Computed values

Calculations on Va_Se^{×} (site 4 of 4) in ZnSe (R3m, No. 160) (32 atoms per supercell) with MS1 yield a calculated maximum gap around the Fermi energy of 1.803 eV and a calculated energy separation between the highest filled and lowest empty states of 1.803 eV. Experimentally, undoped ZnSe (F-43m) has a band gap of 2.8 eV (0 K).
Calculations on the (11-20) surface of PrTlTe2 (R-3m, No. 166) (t_film = 4.5 Å) with r2SCAN+SOC (remark: doubtful: it includes the strain energy of another functional's geometry) yield an E_surf of 0.35 J m-2.
With r²SCAN, we obtain for W_Si in wurtz-stannite Cu2ZnSiS4 (site fraction 1/4) a calculated maximum gap around the Fermi energy of 0.838 eV and a calculated energy separation between the highest filled and lowest empty states of 0.838 eV. Measurements on undoped Cu2ZnSiS4 (orthorhombic, wurtzite-derived, Pmn21) find a band gap of 3.04 eV.
With PBEsol, we obtain for an atomically thin sheet of NbPtS2Se2 (Pm, No. 6) (3L) (remark: doubtful) a work function φ of 5.09 eV.
With WC, we obtain for S_I in CsH2I (Pmmn, No. 59) (site fraction 1/8) a total spin magnetic moment of the cell of 1 μB and a maximum local spin moment of 0.852 μB.
Calculations on Sc substituting for Ti in Heusler TiPd2Al (Fm-3m) (1 in 8) with PBEsol yield a ΔE_sub of -0.84 eV.
Calculations on ordered Hf2.5Zr0.5Co2 (P4/mmm, No. 123) with PBEsol yield a density of electronic states g(E) within roughly 0.4 eV on either side of the Fermi level of 0.965 states/eV per atom, a spin polarization near EF of -3.36 % and a maximum local spin moment of 0.678 μB.
Calculations on Va_La^{×} (next to 2 P, 1 Sb and 3 Te) in La8SbP3Te4 (R-3m, No. 166) (32-atom cell, chemical potentials of the pure elements) with PBEsol yield a formation energy E_f of 3.55 eV.